First-principles data

With rev-vdW-DF2 on r²SCAN+rVV10 geometries, we obtain for one Ar atom in Si27C18O45H54 supercell representing low-k OSG (SiCOH) with 2 terminal methyls per 3 Si (closest guest–host pair Ar···H at 2.74 Å, in one cell's bottleneck centred 1.8 Å from the nearest atom of the glass without the guest) (remark: not checked against measurements; the glass is a bond-switching model) a permeation activation energy E_P (maximum along the most favorable pathway through the glass, measured from the free gas) of 0.08 eV and an energy barrier for diffusion along the easiest path through the glass (highest point minus lowest-energy site) of 0.29 eV.
With rev-vdW-DF2, we obtain for the reaction Ta((CH3)3CN)(N(CH3)2)3* → Ta((CH3)3CN)(N(CH3)2)2* + N(CH3)2* on Al-terminated Al3Ta(110) (remark: this method missed its lab check) an activation barrier relative to the adsorbed reactant of 0.63 eV and a TS energy vs. gas-phase reactant of -1.95 eV.
Calculations on the gas-phase reaction Ru(dmpd)2 → Ru(dmpd) + dmpd (dmpd: 2,4-dimethylpentadienyl) with a collision-limit estimate on CCSD(T)//PBE0-D3(BJ) (remark: not checked against measurements) yield a common logarithm of an upper bound on the high-pressure-limit rate constant in s⁻¹ at 200 °C of -32.2, a common logarithm of an upper bound on the high-pressure-limit rate constant in s⁻¹ at 300 °C of -22.6 and a common logarithm of an upper bound on the high-pressure-limit rate constant in s⁻¹ at 400 °C of -16.0.
With r²SCAN+rVV10, we obtain for a single Cu adatom on W(110) with both in-plane lattice constants reduced by 1.5% (remark: this method missed its lab check on metal adatoms) an adsorption energy relative to the free atom (negative = bound) of -3.905 eV.